| Compound | Symmetry | System | Functional | Remark | Result |
|---|---|---|---|---|---|
| triclinic HfTa₂Nb₅N₈ | No. 1 | neutral N vacancy (site 7 of 8), 32-atom supercell, referenced to the pure elements | DFT-HSE06 | doubtful: it includes the strain energy of another functional's geometry | E_f 3.22 eV |
| monoclinic SrLaCuTe₃(010) surface | No. 11 | 6.6-Å-thick slab | r2SCAN+D3(BJ)-ATM | - | ionization potential 4.35 eV |
| Hf5S4Se6 | P-1 | As substituting for S (site 2 of 2), 1 in 8 | DFT-r2SCAN | doubtful: it includes the strain energy of another functional's geometry | substitution energy E_sub 2.86 eV |
| tetragonal Mg₄AgGa₅(101) surface | No. 123 | 11.9-Å-thick slab | DFT-r2SCAN | doubtful: the cells may differ in a second way, such as a distortion that only some of them made, so their differences needn't come from the stated change | specific surface energy 0.75 J m-2 |
| rock-salt lead polonide(001) surface | - | 6.6-Å-thick slab | DFT-HSE06 | - | calculated Eg (direct) 1.304 eV |
| tetragonal La₂RhBi₄ | No. 115 | neutral Bi vacancy (site 3 of 3), 28-atom simulation cell | HSEsol | - | mean density of states in a window of roughly ±0.4 eV centred on EF 0.529 states/eV per atom |
| Hg2Zn8S2Te5Se3 | C2 | - | DFT (LDA) | - | cell volume per atom 24.5 A^3/atom |
| orthorhombic BaHOBr(010) surface | No. 62 | 6.5-Å-thick slab | DFT (LDA) | doubtful: it includes the strain energy of another functional's geometry | specific surface energy 0.47 J m-2 |